Calculated properties

Task: estimate the r2SCAN+rVV10 result for C9H8N4 (P42/n, No. 86).
Answer: elastic constant C11 15.2 GPa, elastic constant C12 12.2 GPa, elastic constant C13 6.4 GPa, elastic constant C33 17.5 GPa, elastic constant C44 4.4 GPa and elastic constant C66 8.9 GPa

Task: estimate the r2SCAN meta-GGA result for Ga1 Ni3 (I4/mmm, No. 139).
Answer: 3d-projected electron count per Ni site in the occupied bands 8.9, normalized first moment of the occupied Ni 3d projected density of states about E_F -1.98 eV, 4s-projected electron count per Ga site in the occupied bands 1.3, normalized first moment of the occupied Ga 4s projected density of states about E_F -7.75 eV, 4p-projected electron count per Ga site in the occupied bands 2.6 and normalized first moment of the occupied Ga 4p projected density of states about E_F -4.26 eV